Computed values

Calculations on Ba2CN2BrCl (Cm) with r²SCAN+rVV10 shifted to the HSE06 gap yield an onset of direct absorption at 1 per μm of 5.34 eV, a calculated onset above band gap of 0.20 eV, an onset of direct absorption at 10 per μm of 5.47 eV, a direct absorption at 589 nm of 0.00 per μm and an efficiency of an ideal solar cell 0.5 μm thick by direct absorption of 0.0 %.
Calculations on Hf2N2Se (Immm) with r²SCAN shifted to the HSE06 gap yield an onset of direct absorption at 1 per μm of 2.98 eV, a calculated onset above band gap of 0.04 eV, an onset of direct absorption at 10 per μm of 4.00 eV, a direct absorption at 589 nm of 0.00 per μm and an efficiency of an ideal solar cell 0.5 μm thick by direct absorption of 4.7 %.
With r²SCAN+U shifted to the HSE06 gap, we obtain for Mn2LiP3O10 (P21/m) an onset of direct absorption at 1 per μm of 6.39 eV, a calculated onset above band gap of 0.72 eV, an onset of direct absorption at 10 per μm of 7.60 eV, a direct absorption at 589 nm of 0.00 per μm and an efficiency of an ideal solar cell 0.5 μm thick by direct absorption of 0.0 %.
Calculations on BaTa2O6 (P4/mmm) with r²SCAN shifted to the HSE06 gap yield an onset of direct absorption at 1 per μm of 4.06 eV, a calculated onset above band gap of 0.41 eV, an onset of direct absorption at 10 per μm of 4.74 eV, a direct absorption at 589 nm of 0.00 per μm and an efficiency of an ideal solar cell 0.5 μm thick by direct absorption of 0.0 %.
With r²SCAN shifted to the HSE06 gap, we obtain for TiTl2F6 (P-3m1) an onset of direct absorption at 1 per μm of 5.23 eV, a calculated onset above band gap of 0.11 eV, an onset of direct absorption at 10 per μm of 5.32 eV, a direct absorption at 589 nm of 0.00 per μm and an efficiency of an ideal solar cell 0.5 μm thick by direct absorption of 0.0 %.
Calculations on GeNb2O6 (R3) with r²SCAN shifted to the HSE06 gap yield an onset of direct absorption at 1 per μm of 3.10 eV, a calculated onset above band gap of 0.05 eV, an onset of direct absorption at 10 per μm of 4.29 eV, a direct absorption at 589 nm of 0.00 per μm and an efficiency of an ideal solar cell 0.5 μm thick by direct absorption of 2.0 %.
With r²SCAN+U shifted to the HSE06 gap, we obtain for iron(II) fluoride (Pbca) an onset of direct absorption at 1 per μm of 4.35 eV, a calculated onset above band gap of 0.63 eV, an onset of direct absorption at 10 per μm of 6.52 eV, a direct absorption at 589 nm of 0.00 per μm and an efficiency of an ideal solar cell 0.5 μm thick by direct absorption of 0.0 %.
Calculations on Cs2IF (P4/nmm) with r²SCAN+rVV10 shifted to the HSE06 gap yield an onset of direct absorption at 1 per μm of 5.20 eV, a calculated onset above band gap of 0.04 eV, an onset of direct absorption at 10 per μm of 5.54 eV, a direct absorption at 589 nm of 0.00 per μm and an efficiency of an ideal solar cell 0.5 μm thick by direct absorption of 0.0 %.
With r²SCAN+U+rVV10 shifted to the HSE06 gap, we obtain for ordered VOBr0.5Cl0.5 (Pmm2) an onset of direct absorption at 1 per μm of 3.18 eV, a calculated onset above band gap of 0.40 eV, an onset of direct absorption at 10 per μm of 3.29 eV, a direct absorption at 589 nm of 0.00 per μm and an efficiency of an ideal solar cell 0.5 μm thick by direct absorption of 2.8 %.
With r²SCAN shifted to the HSE06 gap, we obtain for Fr2HfB2O6 (R-3m) an onset of direct absorption at 1 per μm of 5.44 eV, a calculated onset above band gap of 1.16 eV, an onset of direct absorption at 10 per μm of 6.67 eV, a direct absorption at 589 nm of 0.00 per μm and an efficiency of an ideal solar cell 0.5 μm thick by direct absorption of 0.0 %.
Calculations on ZrK2Cl4F2 (C2/m) with r²SCAN+rVV10 shifted to the HSE06 gap yield an onset of direct absorption at 1 per μm of 5.26 eV, a calculated onset above band gap of 0.30 eV, an onset of direct absorption at 10 per μm of 5.34 eV, a direct absorption at 589 nm of 0.00 per μm and an efficiency of an ideal solar cell 0.5 μm thick by direct absorption of 0.0 %.
With r²SCAN+rVV10 shifted to the HSE06 gap, we obtain for tin(IV) bromide (P21/c) an onset of direct absorption at 1 per μm of 3.67 eV, a calculated onset above band gap of 0.02 eV, an onset of direct absorption at 10 per μm of 3.91 eV, a direct absorption at 589 nm of 0.00 per μm and an efficiency of an ideal solar cell 0.5 μm thick by direct absorption of 0.6 %.
Calculations on HfZnF6 (R-3) with r²SCAN shifted to the HSE06 gap yield an onset of direct absorption at 1 per μm of 9.25 eV, a calculated onset above band gap of 0.57 eV, an onset of direct absorption at 10 per μm of 9.40 eV, a direct absorption at 589 nm of 0.00 per μm and an efficiency of an ideal solar cell 0.5 μm thick by direct absorption of 0.0 %.
Calculations on Mn2CaO4 (I41/a) with r²SCAN+U shifted to the HSE06 gap yield an onset of direct absorption at 1 per μm of 3.73 eV, a calculated onset above band gap of 0.26 eV, an onset of direct absorption at 10 per μm of 4.67 eV, a direct absorption at 589 nm of 0.00 per μm and an efficiency of an ideal solar cell 0.5 μm thick by direct absorption of 0.4 %.
With r²SCAN shifted to the HSE06 gap, we obtain for Nb2PaRbO8 (P-3m1) an onset of direct absorption at 1 per μm of 5.64 eV, a calculated onset above band gap of 0.39 eV, an onset of direct absorption at 10 per μm of 5.72 eV, a direct absorption at 589 nm of 0.00 per μm and an efficiency of an ideal solar cell 0.5 μm thick by direct absorption of 0.0 %.
Calculations on PuKO4 (C2/c) with r²SCAN shifted to the HSE06 gap yield an onset of direct absorption at 1 per μm of 3.33 eV, a calculated onset above band gap of 0.11 eV, an onset of direct absorption at 10 per μm of 3.47 eV, a direct absorption at 589 nm of 0.00 per μm and an efficiency of an ideal solar cell 0.5 μm thick by direct absorption of 2.0 %.
Calculations on Y2DyRb3Se6 (C2/m) with r²SCAN+rVV10 shifted to the HSE06 gap (remark: 4f levels left out) yield an onset of direct absorption at 1 per μm of 3.55 eV, a calculated onset above band gap of 0.80 eV, an onset of direct absorption at 10 per μm of 3.62 eV, a direct absorption at 589 nm of 0.00 per μm and an efficiency of an ideal solar cell 0.5 μm thick by direct absorption of 0.8 %.
With r²SCAN+rVV10 shifted to the HSE06 gap, we obtain for Np2OCl8 (Immm) an onset of direct absorption at 1 per μm of 3.13 eV, a calculated onset above band gap of 0.33 eV, an onset of direct absorption at 10 per μm of 3.96 eV, a direct absorption at 589 nm of 0.00 per μm and an efficiency of an ideal solar cell 0.5 μm thick by direct absorption of 3.5 %.
With r²SCAN+rVV10 shifted to the HSE06 gap, we obtain for C20H28Cu3N4O16 (P-1) an onset of direct absorption at 1 per μm of 4.02 eV, a calculated onset above band gap of 0.01 eV, an onset of direct absorption at 10 per μm of 4.49 eV, a direct absorption at 589 nm of 0.00 per μm and an efficiency of an ideal solar cell 0.5 μm thick by direct absorption of 0.0 %.
With r²SCAN+rVV10 shifted to the HSE06 gap, we obtain for RbCsSiSeS2 (C2/m) an onset of direct absorption at 1 per μm of 4.06 eV, a calculated onset above band gap of 0.45 eV, an onset of direct absorption at 10 per μm of 4.56 eV, a direct absorption at 589 nm of 0.00 per μm and an efficiency of an ideal solar cell 0.5 μm thick by direct absorption of 0.0 %.
With r²SCAN shifted to the HSE06 gap, we obtain for UBeCsN3 (P21/m) an onset of direct absorption at 1 per μm of 2.91 eV, a calculated onset above band gap of 0.32 eV, an onset of direct absorption at 10 per μm of 3.28 eV, a direct absorption at 589 nm of 0.00 per μm and an efficiency of an ideal solar cell 0.5 μm thick by direct absorption of 5.5 %.
With r²SCAN+U shifted to the HSE06 gap, we obtain for Co2Sr5F16 (Ccce) an onset of direct absorption at 1 per μm of 4.50 eV, a calculated onset above band gap of 0.33 eV, an onset of direct absorption at 10 per μm of 5.24 eV, a direct absorption at 589 nm of 0.00 per μm and an efficiency of an ideal solar cell 0.5 μm thick by direct absorption of 0.0 %.
Calculations on holmium bromide (C2/m) with r²SCAN+rVV10 shifted to the HSE06 gap (remark: 4f levels left out) yield an onset of direct absorption at 1 per μm of 5.28 eV, a calculated onset above band gap of 0.40 eV, an onset of direct absorption at 10 per μm of 5.49 eV, a direct absorption at 589 nm of 0.00 per μm and an efficiency of an ideal solar cell 0.5 μm thick by direct absorption of 0.0 %.
Calculations on Cs2TiBr2F4 (I4/mmm) with r²SCAN+rVV10 shifted to the HSE06 gap yield an onset of direct absorption at 1 per μm of 4.11 eV, a calculated onset above band gap of 0.04 eV, an onset of direct absorption at 10 per μm of 4.27 eV, a direct absorption at 589 nm of 0.00 per μm and an efficiency of an ideal solar cell 0.5 μm thick by direct absorption of 0.0 %.